Calculated properties

- scheelite-type calcium selenate: r²SCAN net spin moment 0.00 μ_B/atom
- RuIn2 (Fm-3m): GGA-PBE calculated bandgap energy 0.00 eV
- lithium aluminum disulfide (LiAlS<sub>2</sub>) (No. 156): r²SCAN D<sub>calc</sub> 2.36 g/cm³, signed distance to the hull of all other phases (positive above) 103 meV atom⁻¹, cohesive energy E<sub>c</sub> 4.14 eV/atom
- Na<sub>2</sub>LaPt<sub>2</sub> (No. 164): r2SCAN+rVV10 D<sub>calc</sub> 7.79 g/cm³, signed distance to the hull of all other phases (positive above) 200 meV atom⁻¹, cohesive energy E<sub>c</sub> 4.24 eV/atom, DOS(E<sub>F</sub>) 0.68 per eV per atom
- ZnInIO<sub>6</sub> (10-10) (No. 150): r2SCAN+rVV10 ionization energy (IE) calculated with a semilocal XC functional 8.48 eV, electron affinity at the semilocal level 6.51 eV
- BP, doped with 10^19.9 cm⁻³ Si, grown at 1100 °C with anion share 0: our DFT code (r2SCAN) common logarithm of the number of holes per cubic centimeter 19.90, acceptor energy level 0.0762 eV, decimal logarithm of the solubility in atoms per cubic centimetre 19.48, supersaturation Δμ 0.229 eV
- GaSb doped to 10^19.75 cm⁻³ with beryllium, grown at 550 °C in 10^−0.5 bar of hydrogen with the anion chemical potential a fraction 0.65 of the way from the anion-poor to the anion-rich limit, and subsequently annealed at 550 °C: VASP (PBEsol with hybrid band edges) (remark: in holes, at the solubility limit) log₁₀(doping limit/cm⁻³) 19.73
- crystal of GaP strained to +0.6% and doped with 1.5×10¹³ magnesium atoms per cubic centimeter: VASP (PBEsol) E<sub>b</sub> 42.7 meV, freeze-out temperature 51.1 K
- thallium(I) uranate (Tl<sub>2</sub>UO<sub>4</sub>) (No. 64): r²SCAN net spin moment 0.00 μ_B/atom
- Ho2Pt (Pnma), (001) surface: learned potential, on a structure that it relaxed and DFT didn't ΔE<sub>ads</sub> of N* (MLFF energy, MLFF-optimised geometry) -2.31 eV
- KTl3O2F4 (P21/m): GGA-PBE D<sub>calc</sub> 7.05 g/cm³, signed distance to the hull of all other phases (positive above) 37 meV atom⁻¹, cohesive energy E<sub>c</sub> 3.36 eV/atom
- Rb<sub>2</sub>YbI<sub>2</sub>Cl<sub>2</sub> (No. 139): r2SCAN+rVV10 volume per atom 37.0 A^3/atom